Simulation summary

compound; space group; case; functional; remark; WF [eV]
CaIrCoSi2; I-4m2; (100) surface, 4.0 Å film; HSEsol; doubtful; 4.10
NiRuLaAs2 (100) surface; P4/nmm, tetragonal; 4.2 Å thick film; HSE06; -; 4.12
RuWTi2 (110) surface; P4/mmm, tetragonal; 6.5 Å thick film; PBEsol; -; 4.65
RhCrAs (10-10) surface; P-62m, hexagonal; 5.5 Å thick film; r2SCAN; not the ground state; 4.19
GaAgAuSc; -; slab model of the (110) surface, thickness ≈ 9 Å, Cu substituted for the outermost Ag; r2SCAN; -; 3.95
MnAsS4; -; Sn substituting for As in a sheet, 1 in 6; HSE06; -; 5.75
Au2SrGe2 (110) surface; P4/nmm, tetragonal; 8.9 Å thick film; HSE06; -; 3.90
FeMnTi2 (110) surface; P4/mmm, tetragonal; 6.2 Å thick film; r2SCAN; doubtful; 4.48
CuAu3Hf2 (110) surface; P4mm, tetragonal; 9.8 Å thick film; HISS; doubtful; 4.58
MoTi4 (110) surface; I4/m, tetragonal; 10.1 Å thick film; SCAN+rVV10; -; 3.62
Mo3W6Nb2 (110) surface; C2/m, monoclinic; 8.8 Å thick film; BEEF-vdW; -; 4.55
BaAu3Ge; I4mm; (100) surface, 7.1 Å film; r2SCAN+SOC; -; 3.54